Zn$_{2}$Cd$_{2}$SeTe$_{3}$ in R3m, no. 160, -1.2% biaxial strain in the (0001) plane
functional: MACE-MPA-0 (machine-learned potential)
volume: 31.0 Å³ per atom